When Zn2SSe (P3m1) (+1.2% biaxial strain in the (0001) plane) is calculated with HSE06@PBE, the calculated VBM–CBM gap is 2.55 eV.
We ran MACE-MPA-0 (machine-learned potential) on tetragonal FeNi6Pt (P4/mmm, #123) and found that its formation enthalpy is -0.07 eV atom⁻¹.
When β-Ni3Sb (Fm-3m) is calculated with r2SCAN, the density of states within about 0.2 eV of the Fermi energy is 0.654 states/eV per atom and the average Fermi velocity is 5.291 10⁵ m/s.
We ran MACE-MPA-0 (machine-learned potential) on tetragonal O4TiV (I41md, #109) (remark: without LO-TO splitting) and found that its top zone-centre optical mode is 737 cm^-1.
We ran PBE on rhombohedral Eu2OTe (R-3m, #166) (uniaxial strain ε = +0.8% along [11-20]) and found that its cell volume per atom is 24.1 Å³ per atom.
We ran PBEsol on rhombohedral ordered LiTa0.5Nb0.5O3 (R-3, #148) and found that its length of lattice vector a is 5.166 Å, its lattice parameter c is 13.73 Å, its mass per unit volume is 6.025 g/cm3, its mean NN distance is 1.982 Å, its shortest bond length from Ta to its first coordination sphere is 1.984 Å and its longest Ta–X distance (X = first-shell neighbor) is 1.984 Å.
We ran PBEsol on orthorhombic BaCuO3Sr (Imm2, #44) and found that its length of lattice vector a is 3.661 Å, its lattice constant b is 4.028 Å, its lattice parameter c is 12.74 Å, its mass per unit volume is 5.946 g/cm3, its mean NN distance is 2.150 Å and its shortest bond length from O to its first coordination sphere is 1.898 Å.
When hexagonal Al3Ir (P63/mmc, #194) is calculated with PBE, the lowest zone-centre optic mode frequency (negative when imaginary) is 103.6 cm^-1.